Calculated properties

Ba$_{2}$Ca$_{2}$Zn$_{2}$AsPBi$_{2}$ [Cm], at 1.5 GPa | HSE | theoretical minimum vertical band gap: 0.877 eV
Cd$_{5}$BeSSe$_{5}$ [P3m1] | PBE0 | theoretical minimum vertical band gap: 2.326 eV | median optical transition energy: 6.946 eV
alpha-Bi$_{2}$SeO$_{5}$ | rVV10 | theoretical minimum vertical band gap: 2.721 eV
C$_{6}$H$_{6}$IN [P2$_{1}$/m] | r2SCAN+D3(BJ) | theoretical minimum vertical band gap: 3.828 eV